At the r2SCAN level, rhombohedral YNaTe2 (space group R3m, No. 160) shows an enthalpy of formation of -1.6 eV per atom.

According to PBE, tetragonal CoYB (space group P4/nmm, No. 129) has an enthalpy of formation of -0.5 eV per atom.

According to PBE, monoclinic magnesium tungstate has an enthalpy of formation of -2.4 eV per atom. Experiment gives it a formation enthalpy of -1518 kJ/mol.

According to r2SCAN, orthorhombic FeHfB3 (space group Cmcm, No. 63) has a V/N of 9 Å³/atom.

At the r2SCAN+U level, SrLa3Fe4O12 (space group P21/m) (remark: the magnetic order is undecided) shows a highest magnetic moment on any atom of 3.91 Bohr magnetons, a magnetization of 0.00 T, an absolute spin polarisation at the Fermi level of 0.0 % and a FM stabilisation energy against the most favourable competing order of -96 meV per magnetic atom.

At the r2SCAN+U level, monoclinic Cr3Al5Mn4O16 (space group Pm, No. 6) shows a net magnetization of 0.2 μB/atom.

According to r2SCAN+rVV10, orthorhombic AgRbO2 (space group Pmmm, No. 47) has a net magnetization of 0.0 μB/atom.

At the r2SCAN level, rhombohedral Ru2Cs3O8 (space group R-3m, No. 166) (remark: the magnetic order is undecided) shows a net magnetization of 0.2 μB/atom.

According to r2SCAN, Al(HF2)F2 (space group P21/c) has a compression modulus of 31 GPa.

According to r2SCAN, CrNi3B4 (space group Pmm2) has a G-modulus of 150 GPa and a Young's modulus of 384 GPa.

At the r2SCAN+rVV10 level, orthorhombic CuRbSb2Te4 (space group Cmcm, No. 63) shows a G-modulus of 14 GPa and a Young's modulus of 36 GPa.

At the r2SCAN level, tetragonal FeMn5Si2 (space group P-4m2, No. 115) shows an enthalpy of formation of -0.2 eV per atom.